First-principles data

orthorhombic calcium titanium trioxide, carriers: electrons by HSE06 with spin-orbit coupling where it matters, at 300 K => density-of-states mass of the electrons in HSE06 1.29 mₑ
KZnAs [P-6m2] by HSE06 with spin-orbit coupling where it matters, at 300 K => density-of-states mass of the electrons in HSE06 0.13 mₑ
Tl2BeGeTe4 [I-42m, No. 121] by HSE06 with spin-orbit coupling where it matters, at 300 K => density-of-states mass of the electrons in HSE06 1.01 mₑ
BaIn2Te4 [Cccm, No. 66] by HSE06 with spin-orbit coupling where it matters, at 300 K => density-of-states mass of the electrons in HSE06 0.28 mₑ
K2Zn5As4 [Cmcm, No. 63] by HSE06 with spin-orbit coupling where it matters, at 300 K => density-of-states mass of the electrons in HSE06 0.28 mₑ
InAlSb2 [P-4m2] by HSE06 with spin-orbit coupling where it matters, at 300 K => density-of-states mass of the electrons in HSE06 0.13 mₑ
AlN [F-43m], carriers: electrons by HSE06 with spin-orbit coupling where it matters, at 300 K => density-of-states mass of the electrons in HSE06 0.77 mₑ
CaSnO3 [R-3] by HSE06 with spin-orbit coupling where it matters, at 300 K => density-of-states mass of the electrons in HSE06 0.38 mₑ